Calculated properties

With HSE06, we obtain for O_i point defect near the interface of a-Al2O3 on a-InGaZnO4 (0.9 Å into the amorphous Al2O3 from interface 2, bonded to 2 O at charge +2, bonded to 3 Al at charge -2) (remark: one site in one model; not converged with the cell's size; its depth differs with its charge; this method missed its lab check; includes rebonding) a vertical level above valence band of amorphous InGaZnO4 (charge +1 to 0) of 3.37 eV, a relaxation energy after the vertical transition (charge +1 to 0) of 2.08 eV and a mass-weighted displacement ΔQ between the charge states (+1/0) of 19.9 amu^½ Å.